Simulation summary

Calculations on a (110)-oriented surface of 3C-aluminium nitride with the study of adsorption in HSE06+D4 (starting from r²SCAN's structures) yield a H* adsorption energy ΔE_ads (hybrid DFT, HSE06+D4) of 0.35 eV.
Calculations on a (210)-oriented surface of NbIrSi in Pnma with the study of adsorption in HSE06+D4 (starting from r²SCAN's structures) yield a H* adsorption energy ΔE_ads (hybrid DFT, HSE06+D4) of -0.98 eV.